Simulation summary

Formula; Case; Method; Remark; Result
amorphous SiO2 with 4.1 OH/nm²; reaction O-H* + Ta(NMe2)5 → O-Ta(NMe2)4* + HNMe2 (Ta(NMe2)5 = pentakis(dimethylamido)tantalum), at a gas pressure of 10 Pa, in a 1.45 nm² simulation cell; transition-state theory on HSE06-D3(BJ)//r²SCAN+rVV10; "r2SCAN+rVV10 missed its lab check on sticking probabilities; a lower path may exist; one patch of a glass that a learned potential made; the slab has a lower form"; "log10(net TOF / s⁻¹) at 150 °C, without competing reactions 4.1; log10(net TOF / s⁻¹) at 250 °C, without competing reactions 4.1; log10(net TOF / s⁻¹) at 350 °C, without competing reactions 4.0; log10(net TOF / s⁻¹) at 450 °C, without competing reactions 4.0"
bare Ru(0001) surface; "reaction RuCpEt(CO)2 → Ru(C5H5)Et(CO)* + CO* (RuCpEt(CO)2 = dicarbonyl(cyclopentadienyl)(ethyl)ruthenium) at a full inhibitor layer of bis(dimethylamino)dimethylsilane (bound by SiMe2(NMe2)2 → SiC6H17N2* + ½ H2; 1.9 per nm²), at a gas pressure of 10 Pa, in a 1.57 nm² simulation cell"; transition-state theory on r²SCAN+rVV10; "not checked against measurements; an unconfirmed saddle; the inhibitors move aside, over an unknown barrier; the product can fall back, so it assumes a further step that takes 1 s; with estimated vibrations"; "log10(net TOF / s⁻¹) at 150 °C, without competing reactions -9.0; log10(net TOF / s⁻¹) at 250 °C, without competing reactions -7.9; log10(net TOF / s⁻¹) at 350 °C, without competing reactions -8.2"
clean (100)-oriented TiN surface; "reaction Ru(chd)(CO)3 → Ru(chd)(CO)2* + CO* (Ru(chd)(CO)3 = tricarbonyl(1,3-cyclohexadiene)ruthenium) at a full inhibitor layer of butylphosphonic acid (bound by BuPO3H2 → PC4H10O3* + ½ H2; 5.6 per nm²), at a gas pressure of 10 Pa, in a 1.78 nm² simulation cell"; transition-state theory on r²SCAN+rVV10; "not checked against measurements; a surface atom is drawn up, over an unknown barrier; from a constrained structure, not a true saddle; its electronic state is in doubt; the final products' energy is unknown; with estimated vibrations"; "log10(net TOF / s⁻¹) at 150 °C, without competing reactions -102.7; log10(net TOF / s⁻¹) at 250 °C, without competing reactions -83.6; log10(net TOF / s⁻¹) at 350 °C, without competing reactions -70.6"
bare W(110) surface; "reaction HfCl4 → HfCl3* + Cl* at a full inhibitor layer of ethanol (bound by EtOH → C2H5O* + ½ H2; 6.7 per nm²), less one molecule per cell,, at a gas pressure of 10 Pa, in a 1.48 nm² simulation cell"; transition-state theory on rev-vdW-DF2//r²SCAN+rVV10; "not checked against measurements; from a constrained structure, not a true saddle; the inhibitors move aside, over an unknown barrier; the reference layer relaxed to a lower form; the top may be a constrained point on the way into the layer; with estimated vibrations"; "log10(net TOF / s⁻¹) at 150 °C, without competing reactions -5.5; log10(net TOF / s⁻¹) at 250 °C, without competing reactions -4.6; log10(net TOF / s⁻¹) at 350 °C, without competing reactions -4.8"
non-crystalline Si3N4 with 4.3 surface NH2 and 4.3 surface NH per square nanometer; "reaction [C5H7O2]* + Mo(NtBu)2(NMe2)2 → NMe2* + [C5H7O2]Mo(NtBu)2(NMe2) (Mo(NtBu)2(NMe2)2 = bis(tert-butylimido)bis(dimethylamido)molybdenum) at a full inhibitor layer of acetylacetone (enol) (bound by Hacac + NH2* → C5H7O2* + NH3; 3.4 per nm²), less one molecule per cell,, at a gas pressure of 10 Pa, in a 1.16 nm² simulation cell"; transition-state theory on r²SCAN+rVV10; "not checked against measurements; crowded by its periodic images; from a constrained structure, not a true saddle; its edge-sharing tetrahedra may be unusually reactive; one patch of a glass that a learned potential made; the final products' energy is unknown; the slab has a lower form; with estimated vibrations"; "log10(net TOF / s⁻¹) at 150 °C, without competing reactions -48.5; log10(net TOF / s⁻¹) at 250 °C, without competing reactions -40.3; log10(net TOF / s⁻¹) at 350 °C, without competing reactions -34.6"
amorphous HfO2 with 6.7 OH/nm²; "reaction O-H* + Hf(OtBu)4 → O-Hf(OtBu)3* + tBuOH (Hf(OtBu)4 = tetrakis(tert-butoxo)hafnium) at a full inhibitor layer of aniline (bound by aniline + OH* → C6H6N* + H2O; 4.2 per nm²), less one molecule per cell,, at a gas pressure of 10 Pa, in a 1.19 nm² simulation cell"; transition-state theory on rev-vdW-DF2//r²SCAN+rVV10; "not checked against measurements; a surface atom is drawn up, over an unknown barrier; an unconfirmed saddle; crowded by its periodic images; one patch of a glass that a learned potential made; with estimated vibrations"; "log10(net TOF / s⁻¹) at 150 °C, without competing reactions -13.7; log10(net TOF / s⁻¹) at 250 °C, without competing reactions -12.2; log10(net TOF / s⁻¹) at 350 °C, without competing reactions -11.3"
amorphous Al2O3 with 7.2 OH/nm²; reaction SiMe2(NMe2)2 → SiMe2(NMe2)* + NMe2* (SiMe2(NMe2)2 = bis(dimethylamino)dimethylsilane), at a gas pressure of 10 Pa, in a 1.11 nm² simulation cell; transition-state theory on optB88-vdW//r²SCAN+rVV10; "r2SCAN+rVV10 missed its lab check on sticking probabilities; a product has no bond to the surface, and might desorb; one patch of a glass that a learned potential made; other bonds change too; the product can fall back, so it assumes a further step that takes 1 s; the saddle covers only part of the step; the slab has a lower form; with estimated vibrations"; "log10(net TOF / s⁻¹) at 150 °C, without competing reactions -9.4; log10(net TOF / s⁻¹) at 250 °C, without competing reactions -8.3; log10(net TOF / s⁻¹) at 350 °C, without competing reactions -7.8; log10(net TOF / s⁻¹) at 450 °C, without competing reactions -7.8"
bare Mo(110) surface; "reaction MoO2Cl2 → MoO2Cl* + Cl* at a full inhibitor layer of pyrrole (bound by pyrrole → C4H4N* + ½ H2; 4.6 per nm²), less one molecule per cell,, at a gas pressure of 10 Pa, in a 1.54 nm² simulation cell"; transition-state theory on optB88-vdW//r²SCAN+rVV10; "not checked against measurements; from a constrained structure, not a true saddle; the inhibitors move aside, over an unknown barrier; the product can fall back, so it assumes a further step that takes 1 s; with estimated vibrations"; "log10(net TOF / s⁻¹) at 250 °C, without competing reactions -18.1; log10(net TOF / s⁻¹) at 400 °C, without competing reactions -14.1; log10(net TOF / s⁻¹) at 550 °C, without competing reactions -11.5"
bare Cu(111); "reaction RuO4 → RuO4* (between the inhibitors) at a full inhibitor layer of 1-hexyne (bound by BuCCH → C6H9* + ½ H2; 6.1 per nm²), 1.48 nm² cell, gas at 10 Pa"; transition-state theory on optB88-vdW//r²SCAN+rVV10; "not checked against measurements; each molecule is taken to wait as the bound ion; from a constrained structure, not a true saddle; the adsorbed precursor is ionized, so this holds only at about one per cell; the inhibitors move aside, over an unknown barrier; the top may be a constrained point on the way into the layer; with estimated vibrations"; "log10(net TOF / s⁻¹) at 150 °C, without competing reactions -5.1; log10(net TOF / s⁻¹) at 250 °C, without competing reactions -3.7; log10(net TOF / s⁻¹) at 350 °C, without competing reactions -3.9"